Pd3Ag2 [P4/mmm]
functional: r²SCAN+SOC
N(E) within ~0.2 eV of E_F: 0.728 states/eV per atom

triclinic C6H8Br4Hg2N2 [P-1]
functional: r²SCAN+D3(BJ)
electron band mass: 1.40 m0

cubic In7Te [Fm-3m]
functional: MACE-MPA-0 (machine-learned potential)
shear modulus (VRH average): 4.16 GPa
Hill Young's modulus E_H: 11.90 GPa
C11: 29.90 GPa
C12: 26.71 GPa
C44: 7.74 GPa
isotropic Poisson ratio (VRH): 0.429

trigonal Cu2Ga2Sn [P-3m1]
functional: HSE12
average volume per atom: 17.7 Å³/atom